DFT results

With r2SCAN+rVV10, we obtain for WTa2Al8 in C2/m a N(E) within ~0.4 eV of EF of 0.359 states/eV per atom.

Calculations on CoFe2Si in Fm-3m with MACE-MPA-0 (machine-learned potential) yield a heat of formation of -0.21 eV per atom.